Computed values

At the r2SCAN+rVV10 level, rutile-phase TiO2 containing 2 Ga and 2 Sb in place of Ti atoms per 8 formula units (lowest arrangement found, stress-free, space group Cmmm) (remark: not checked against measurements) shows an effective coordination number of Ga of 6, a largest displacement of Ga from its ideal site of 0.00 Å, a mean bond length of Sb of 1.981 Å, a shortest bond of Sb of 1.974 Å, an effective coordination number of Sb of 6 and a largest displacement of Sb from its ideal site of 0.00 Å.
According to PBEsol, La,Ti-codoped t-ZrO2 (P42/nmc) with 12.5% La and 6.25% Ti on the cation sublattice and 3.12% of O sites vacant for charge compensation (no applied stress, one SQS realization with cell contents Zr26La4Ti2O62) (remark: not checked against measurements; the tetragonal cell is distorted, and is tetragonal only on average) has a calculated band gap (counting any defect levels) of 3.3 eV.
According to ωB97M-V/SMD//B3LYP-D4 with 12 explicit outer waters plus a DLPNO-CCSD(T) correction found without them, the reaction of aqueous VO(OH)3 with C2H2O4 to form VO(C2O4)(OH)(H2O)2 (ligand, in any protonation state: oxalate) (remark: not checked against measurements, and ωB97M-V/SMD's mean absolute error on binding constants is 1.8 log units; a large T1 diagnostic) has a log10 of the equilibrium constant at 25 °C of 7.6.
At the PBEsol level, B-doped zinc-blende Al0.67Sc0.33N (8.33% of cations replaced) (no applied stress, one SQS realization with cell contents Al28Sc16B4N48) (remark: not checked against measurements) shows a lattice constant a of 4.491 Å.
At the ωB97M-V//ωB97X-D3(BJ) level, the gas-phase dissociative electron attachment e⁻ + V(O)H2 → V(O)H⁻ + H (remark: not checked against measurements) shows a thermochemical threshold energy at 0 K of 1.15 eV.
At the HSE06 + Boltzmann transport with a constant mean free path level, cubic KB6 (Pm-3m, cubic) (r2SCAN lattice parameters and atomic positions) (remark: the same calculation in r2SCAN missed its lab check) shows an apparent carrier density from the size of the mean Hall coefficient at 295 K of 1.83 ×10²² cm⁻³ and a Hall mobility at 295 K per nm of mean free path of 1.94 cm²/(V s).
According to HSE06-D3//r2SCAN+rVV10, CH2 adsorbed on the α-quartz SiO2 (0001) surface (9.7 geminal silanols nm⁻²) (not dissociated, surface concentration 0.70E14 cm-2) (remark: the same calculation in r2SCAN+rVV10 missed its lab check; at best metastable, as a reacted form is lower in r2SCAN+rVV10) has an adsorption energy (negative if bound) of -0.88 eV.
At the rev-vdW-DF2 level, the elementary step CH2CHCH* + * → CH2CHC* + H* on Ir(211) (remark: this method missed its lab check) shows an activation barrier from the adsorbed reactant of 0.87 eV.